Relaxed structures from a DFT study of aniline adsorbed on bare Ni(100)

They can include metastable forms and reference structures, such as a clean host or a free molecule. Learned potentials proposed many of the starting structures, and made any amorphous part.

A slab (C6H7NNi64, net moment 47.7 μB), relaxed in r2SCAN+rVV10 with the first 32 atoms held:
78
Lattice="9.8011 0 0 0 9.8011 0 0 0 26" pbc="T T F"
Ni 1.225 1.225 5
Ni 3.675 1.225 5
Ni 6.126 1.225 5
Ni 8.576 1.225 5
Ni 1.225 3.675 5
Ni 3.675 3.675 5
Ni 6.126 3.675 5
Ni 8.576 3.675 5
Ni 1.225 6.126 5
Ni 3.675 6.126 5
Ni 6.126 6.126 5
Ni 8.576 6.126 5
Ni 1.225 8.576 5
Ni 3.675 8.576 5
Ni 6.126 8.576 5
Ni 8.576 8.576 5
Ni 0 0 6.733
Ni 2.45 0 6.733
Ni 4.901 0 6.733
Ni 7.351 0 6.733
Ni 0 2.45 6.733
Ni 2.45 2.45 6.733
Ni 4.901 2.45 6.733
Ni 7.351 2.45 6.733
Ni 0 4.901 6.733
Ni 2.45 4.901 6.733
Ni 4.901 4.901 6.733
Ni 7.351 4.901 6.733
Ni 0 7.351 6.733
Ni 2.45 7.351 6.733
Ni 4.901 7.351 6.733
Ni 7.351 7.351 6.733
Ni 1.238 1.22 8.484
Ni 3.67 1.23 8.476
Ni 6.115 1.229 8.478
Ni 8.586 1.218 8.469
Ni 1.225 3.683 8.502
Ni 3.697 3.685 8.509
Ni 6.125 3.69 8.507
Ni 8.582 3.684 8.491
Ni 1.204 6.126 8.512
Ni 3.684 6.117 8.493
Ni 6.133 6.123 8.518
Ni 8.574 6.123 8.498
Ni 1.206 8.56 8.516
Ni 3.664 8.587 8.478
Ni 6.136 8.576 8.492
Ni 8.577 8.557 8.506
Ni 7.348 0.025 10.141
Ni 0.01 2.423 10.142
Ni 4.901 2.435 10.149
Ni 7.354 2.417 10.133
Ni 4.869 7.394 10.127
Ni 4.898 0.012 10.154
Ni 9.798 0.013 10.155
Ni 2.458 2.454 10.157
Ni 2.464 4.901 10.153
Ni 2.462 7.344 10.155
Ni 2.452 9.8 10.162
Ni 7.374 4.839 10.252
Ni 0.022 4.876 10.279
Ni 4.866 4.916 10.332
Ni 9.79 7.341 10.291
Ni 7.324 7.392 10.259
C 6.894 5.498 12.133
C 7.919 4.514 12.191
C 9.309 4.919 12.216
C 9.639 6.319 12.172
C 7.203 6.907 12.168
C 8.589 7.308 12.15
N 5.513 5.103 12.251
H 7.675 3.501 12.504
H 8.818 8.3 12.521
H 0.807 6.617 12.555
H 6.474 7.581 12.614
H 0.222 4.232 12.662
H 5.411 4.194 12.693
H 4.953 5.791 12.747

A slab (C6H7NNi64, net moment 47.6 μB), relaxed in r2SCAN+rVV10 with the first 32 atoms held:
78
Lattice="9.8011 0 0 0 9.8011 0 0 0 26" pbc="T T F"
Ni 1.225 1.225 5
Ni 3.675 1.225 5
Ni 6.126 1.225 5
Ni 8.576 1.225 5
Ni 1.225 3.675 5
Ni 3.675 3.675 5
Ni 6.126 3.675 5
Ni 8.576 3.675 5
Ni 1.225 6.126 5
Ni 3.675 6.126 5
Ni 6.126 6.126 5
Ni 8.576 6.126 5
Ni 1.225 8.576 5
Ni 3.675 8.576 5
Ni 6.126 8.576 5
Ni 8.576 8.576 5
Ni 0 0 6.733
Ni 2.45 0 6.733
Ni 4.901 0 6.733
Ni 7.351 0 6.733
Ni 0 2.45 6.733
Ni 2.45 2.45 6.733
Ni 4.901 2.45 6.733
Ni 7.351 2.45 6.733
Ni 0 4.901 6.733
Ni 2.45 4.901 6.733
Ni 4.901 4.901 6.733
Ni 7.351 4.901 6.733
Ni 0 7.351 6.733
Ni 2.45 7.351 6.733
Ni 4.901 7.351 6.733
Ni 7.351 7.351 6.733
Ni 1.224 1.223 8.497
Ni 3.665 1.231 8.489
Ni 6.132 1.236 8.468
Ni 8.593 1.225 8.505
Ni 1.224 3.654 8.512
Ni 3.668 3.676 8.501
Ni 6.131 3.689 8.484
Ni 8.591 3.656 8.515
Ni 1.236 6.135 8.495
Ni 3.666 6.147 8.508
Ni 6.121 6.12 8.476
Ni 8.566 6.114 8.479
Ni 1.226 8.583 8.52
Ni 3.659 8.576 8.508
Ni 6.121 8.565 8.478
Ni 8.575 8.584 8.491
Ni 4.93 0.005 10.131
Ni 4.924 2.46 10.139
Ni 9.761 7.316 10.13
Ni 4.918 7.353 10.148
Ni 7.322 9.797 10.139
Ni 7.334 2.448 10.151
Ni 0.007 4.909 10.158
Ni 2.45 4.914 10.155
Ni 4.897 4.909 10.157
Ni 7.352 4.902 10.162
Ni 7.34 7.348 10.153
Ni 2.507 0.031 10.254
Ni 0.005 2.437 10.293
Ni 2.471 2.47 10.274
Ni 2.439 7.318 10.333
Ni 9.752 9.769 10.259
C 1.851 9.349 12.132
C 2.792 0.613 12.193
C 9.779 1.17 12.158
C 2.333 1.986 12.219
C 0.92 2.259 12.186
C 0.431 9.603 12.166
N 2.292 7.982 12.251
H 3.814 0.41 12.503
H 8.771 1.36 12.508
H 0.585 3.215 12.576
H 9.585 8.843 12.598
H 2.991 2.725 12.668
H 3.22 7.914 12.661
H 1.642 7.407 12.78

A slab (C6H7NNi64, net moment 38.6 μB), relaxed in rev-vdW-DF2 with the first 32 atoms held:
78
Lattice="9.8913 0 0 0 9.8913 0 0 0 26.2392" pbc="T T F"
Ni 1.236 1.236 5.046
Ni 3.709 1.236 5.046
Ni 6.182 1.236 5.046
Ni 8.655 1.236 5.046
Ni 1.236 3.709 5.046
Ni 3.709 3.709 5.046
Ni 6.182 3.709 5.046
Ni 8.655 3.709 5.046
Ni 1.236 6.182 5.046
Ni 3.709 6.182 5.046
Ni 6.182 6.182 5.046
Ni 8.655 6.182 5.046
Ni 1.236 8.655 5.046
Ni 3.709 8.655 5.046
Ni 6.182 8.655 5.046
Ni 8.655 8.655 5.046
Ni 0 0 6.795
Ni 2.473 0 6.795
Ni 4.946 0 6.795
Ni 7.419 0 6.795
Ni 0 2.473 6.795
Ni 2.473 2.473 6.795
Ni 4.946 2.473 6.795
Ni 7.419 2.473 6.795
Ni 0 4.946 6.795
Ni 2.473 4.946 6.795
Ni 4.946 4.946 6.795
Ni 7.419 4.946 6.795
Ni 0 7.419 6.795
Ni 2.473 7.419 6.795
Ni 4.946 7.419 6.795
Ni 7.419 7.419 6.795
Ni 6.176 1.243 8.542
Ni 8.662 1.231 8.536
Ni 3.696 8.659 8.548
Ni 1.245 1.23 8.555
Ni 3.703 1.241 8.555
Ni 1.236 3.717 8.564
Ni 3.729 3.723 8.579
Ni 6.182 3.73 8.566
Ni 8.66 3.722 8.557
Ni 1.214 6.183 8.582
Ni 3.721 6.168 8.568
Ni 6.191 6.178 8.581
Ni 8.653 6.184 8.566
Ni 1.215 8.634 8.579
Ni 8.656 8.633 8.572
Ni 6.189 8.65 8.55
Ni 4.946 0.007 10.242
Ni 7.415 0.032 10.224
Ni 9.889 0.011 10.24
Ni 0.007 2.448 10.228
Ni 7.423 2.446 10.221
Ni 4.95 2.454 10.239
Ni 2.477 4.945 10.247
Ni 2.476 7.411 10.248
Ni 4.911 7.456 10.216
Ni 2.476 2.475 10.255
Ni 7.445 4.902 10.337
Ni 7.38 7.474 10.346
Ni 2.471 9.886 10.256
Ni 0.018 4.914 10.365
Ni 4.926 4.949 10.406
Ni 9.877 7.403 10.396
C 6.947 5.558 12.215
C 8.046 4.644 12.278
N 5.587 5.086 12.336
C 9.412 5.144 12.301
C 9.647 6.575 12.292
C 7.168 6.99 12.255
C 8.526 7.481 12.268
H 7.872 3.611 12.597
H 8.685 8.505 12.609
H 5.533 4.141 12.731
H 0.7 6.932 12.712
H 6.378 7.622 12.676
H 0.277 4.504 12.769
H 4.991 5.724 12.874

A slab (C6H7NNi64, net moment 39.2 μB), relaxed in vdW-DF2 with the first 32 atoms held:
78
Lattice="10.2343 0 0 0 10.2343 0 0 0 27.1492" pbc="T T F"
Ni 1.279 1.279 5.221
Ni 3.837 1.279 5.221
Ni 6.397 1.279 5.221
Ni 8.955 1.279 5.221
Ni 1.279 3.837 5.221
Ni 3.837 3.837 5.221
Ni 6.397 3.837 5.221
Ni 8.955 3.837 5.221
Ni 1.279 6.397 5.221
Ni 3.837 6.397 5.221
Ni 6.397 6.397 5.221
Ni 8.955 6.397 5.221
Ni 1.279 8.955 5.221
Ni 3.837 8.955 5.221
Ni 6.397 8.955 5.221
Ni 8.955 8.955 5.221
Ni 0 0 7.031
Ni 2.558 0 7.031
Ni 5.118 0 7.031
Ni 7.676 0 7.031
Ni 0 2.558 7.031
Ni 2.558 2.558 7.031
Ni 5.118 2.558 7.031
Ni 7.676 2.558 7.031
Ni 0 5.118 7.031
Ni 2.558 5.118 7.031
Ni 5.118 5.118 7.031
Ni 7.676 5.118 7.031
Ni 0 7.676 7.031
Ni 2.558 7.676 7.031
Ni 5.118 7.676 7.031
Ni 7.676 7.676 7.031
Ni 1.291 1.271 8.849
Ni 6.384 1.286 8.834
Ni 8.964 1.268 8.826
Ni 6.405 8.949 8.844
Ni 3.817 8.967 8.836
Ni 3.831 1.29 8.853
Ni 1.282 3.848 8.864
Ni 3.871 3.859 8.888
Ni 6.403 3.866 8.874
Ni 8.966 3.852 8.853
Ni 1.253 6.394 8.886
Ni 3.852 6.38 8.863
Ni 6.411 6.39 8.889
Ni 8.957 6.397 8.881
Ni 1.25 8.928 8.882
Ni 8.954 8.924 8.877
Ni 5.066 7.727 10.544
Ni 5.116 0.011 10.588
Ni 7.668 0.03 10.567
Ni 10.229 0.014 10.588
Ni 0.008 2.524 10.57
Ni 5.125 2.544 10.593
Ni 7.68 2.515 10.553
Ni 2.562 2.563 10.605
Ni 2.575 5.119 10.599
Ni 2.567 7.67 10.592
Ni 2.555 10.229 10.605
Ni 7.734 5.048 10.688
Ni 0.044 5.067 10.735
Ni 7.611 7.74 10.702
Ni 5.098 5.136 10.791
Ni 0.001 7.676 10.757
C 7.277 5.824 12.726
C 7.553 7.246 12.742
C 8.338 4.881 12.769
C 9.72 5.333 12.789
N 5.892 5.383 12.81
C 9.992 6.748 12.871
C 8.922 7.678 12.866
H 8.132 3.849 13.032
H 6.772 7.913 13.094
H 9.111 8.708 13.135
H 5.806 4.467 13.249
H 0.228 4.644 13.18
H 0.741 7.071 13.187
H 5.304 6.05 13.309
